First-principles data

1. ordered MoS0.5Se1.5, 2D slab, -0.8% in-plane biaxial strain: HSE06@PBE calculated energy band gap 2.02 eV
2. Ag3Cu3Sn2 [Pm], -0.75% (001) biaxial strain: PBEsol unit cell dimension a 4.803 Å, length of lattice vector b 4.406 Å, lattice constant c 6.075 Å, mass per unit volume 9.710 g/cm3, average nearest-neighbor distance 2.676 Å, min. Sn–1NN distance 2.671 Å